First-principles data

When F⁻-mediated splitting of Si(OH)<sub>3</sub>-OSi(OH)F<sub>2</sub> (SiO<sub>2</sub> model cluster) at its Si–O bond under aqueous conditions (3 added explicit waters, c(etchant) = 1 mol/L, along the associative path) is calculated with LC-ωPBE-D3(BJ)/SMD//B3LYP-D4 (remark: this method missed its lab check), the Gibbs energy barrier at 25 °C (largest rise from the reactants or any minimum reached first) is 43.8 kJ/mol and the log10 of the Eyring rate per bond in s⁻¹ (25 °C, 1 mol/L of etchant) is 5.1.
When Si–N bond cleavage by aqueous OH⁻ in the silicon nitride cluster model Si(NH<sub>2</sub>)(OH)<sub>2</sub>-NH<sub>2</sub> (3 added explicit waters, c(etchant) = 1 mol/L, along the associative path) is calculated with r²SCAN-D4/SMD//B3LYP-D4 (remark: this method missed its lab check; ωB97M-V's Si-N barriers are far below those from measured etch rates), the Gibbs energy barrier at 25 °C (largest rise from the reactants or any minimum reached first) is 48.5 kJ/mol and the log10 of the Eyring rate per bond in s⁻¹ (25 °C, 1 mol/L of etchant) is 4.3.
We ran r²SCAN-D4/SMD//B3LYP-D4 on the aqueous oxidation of the Si-C bond of Si(OH)3-CH2SiH3 (a cluster model of SiC or SiCO) by HO2⁻ (3 additional explicit water molecules, 1 M etchant, stepwise oxidation) (remark: this method missed its lab check) and found that its Gibbs energy barrier at 25 °C (largest rise from the reactants or any minimum reached first) is 74.9 kJ/mol and its log10 of the Eyring rate per bond in s⁻¹ (25 °C, 1 mol/L of etchant) is -0.3.
We ran ωB97M-V/C-PCM//B3LYP-D4 on the aqueous SiH(SiH<sub>3</sub>)<sub>2</sub>-H + OH⁻ reaction (Si-H cleavage, Si cluster model) (6 added explicit waters, c(etchant) = 1 mol/L, along the associative path) (remark: this method missed its lab check) and found that its Gibbs energy barrier at 25 °C (largest rise from the reactants or any minimum reached first) is 73.7 kJ/mol and its log10 of the Eyring rate per bond in s⁻¹ (25 °C, 1 mol/L of etchant) is -0.1.
We ran PBE0-D3(BJ)/SMD//B3LYP-D4 on water-induced Ge–Si bond scission in aqueous Ge(GeH<sub>3</sub>)(SiH<sub>3</sub>)(OH)-SiH<sub>3</sub> (a molecular model of SiGe) (adduct-free direct route in pure H₂O, 3 explicit waters in addition to the reactants) (remark: this method missed its lab check; ωB97M-V's barriers for Ge and SiGe are far above those from measured etch rates) and found that its Gibbs energy barrier at 25 °C (largest rise from the reactants or any minimum reached first) is 161.6 kJ/mol and its log10 of the Eyring rate per bond in s⁻¹ (25 °C, in pure water) is -15.5.
When the aqueous cleavage of the Al-F bond of AlF2(H2O)3-F by F⁻ (3 additional explicit H₂O, etchant at 1 mol L⁻¹, path starting with binding of the new group at the metal center) is calculated with PBE0-D3(BJ)/SMD//B3LYP-D4 (remark: this method missed its lab check; ωB97M-V's barriers on metals are below measured ones), the Gibbs energy barrier at 25 °C (largest rise from the reactants or any minimum reached first) is 48.4 kJ/mol and the log10 of the Eyring rate per bond in s⁻¹ (25 °C, 1 mol/L of etchant) is 4.3.
When the cleavage of the Si–N bond of the silicon nitride cluster model Si(NH<sub>2</sub>)<sub>3</sub>-NH<sub>2</sub> by H<sub>3</sub>PO<sub>4</sub> in aqueous solution (extra explicit H2O: 3, etchant: 1 M, path: second alternative to the lowest found, mechanism: associative) is calculated with PBE0-D3(BJ)/SMD//B3LYP-D4 (remark: this method missed its lab check; ωB97M-V's Si-N barriers are far below those from measured etch rates), the Gibbs energy barrier at 25 °C (largest rise from the reactants or any minimum reached first) is 45.2 kJ/mol.
When water-induced Sn–O bond scission in aqueous Sn(OH)<sub>3</sub>-OSn(OH)<sub>3</sub> (a molecular model of SnO<sub>2</sub>) (pure-water hydrolysis, 3 explicit water molecules added) is calculated with PBE0-D3(BJ)/SMD//B3LYP-D4 (remark: this method missed its lab check; the metal has fewer neighbors than in many solids, so may react far more easily than its film; the metal may hold too few waters; ωB97M-V's barriers on metals are below measured ones; forms with a further bridge, which can be much lower, were left out), the Gibbs energy barrier at 25 °C (largest rise from the reactants or any minimum reached first) is 40.9 kJ/mol and the log10 of the Eyring rate per bond in s⁻¹ (25 °C, in pure water) is 5.6.
When the cleavage of the Si–N bond of the silicon nitride cluster model Si(NH<sub>2</sub>)<sub>2</sub>F-NHSiH<sub>3</sub> by HF in aqueous solution (3 additional explicit H₂O, etchant at 1 mol L⁻¹, alternative pathway (associative) rather than the lowest found) is calculated with ωB97M-V/SMD//B3LYP-D4 (remark: this method missed its lab check; ωB97M-V's Si-N barriers are far below those from measured etch rates), the Gibbs energy barrier at 25 °C (largest rise from the reactants or any minimum reached first) is 77.2 kJ/mol.
When Ga–As bond cleavage in Ga(OH)<sub>2</sub>(H<sub>2</sub>O)-AsH<sub>2</sub> (a cluster model of GaAs) by H<sub>3</sub>PO<sub>4</sub> in aqueous solution (3 additional explicit H₂O, etchant at 1 mol L⁻¹, path starting with binding of the new group at the metal center) is calculated with ωB97M-V/SMD//B3LYP-D4 (remark: this method missed its lab check; the metal has fewer neighbors than in many solids, so may react far more easily than its film; the metal may hold too few waters; ωB97M-V's barriers on metals are below measured ones), the Gibbs energy barrier at 25 °C (largest rise from the reactants or any minimum reached first) is 73.0 kJ/mol and the log10 of the Eyring rate per bond in s⁻¹ (25 °C, 1 mol/L of etchant) is 0.0.
We ran ωB97M-V/SMD//B3LYP-D4 on the attack of two HF molecules in water that cleaves the Si–O bond of Si(OH)<sub>2</sub>F-OSi(OH)<sub>3</sub> (a molecular model of SiO<sub>2</sub>) (3 extra explicit H2O, [preassociated etchant] = 1 M, associative mechanism) (remark: this method missed its lab check) and found that its Gibbs energy barrier at 25 °C (largest rise from the reactants or any minimum reached first) is 42.4 kJ/mol and its log10 of the Eyring rate per bond in s⁻¹ (25 °C, 1 mol/L of preassociated etchant) is 5.4.
We ran ωB97M-V/SMD//B3LYP-D4 on the aqueous oxidation of the Si-Si bond of Si(OH)-Si under the dimer of a nine-atom cage cut from Si(100) and capped with H (a cluster model of silicon) by HO2⁻ (3 further explicit waters, etchant at 1 mol/L, multistep oxidation) (remark: this method missed its lab check) and found that its Gibbs energy barrier at 25 °C (largest rise from the reactants or any minimum reached first) is 30.9 kJ/mol and its log10 of the Eyring rate per bond in s⁻¹ (25 °C, 1 mol/L of etchant) is 7.4.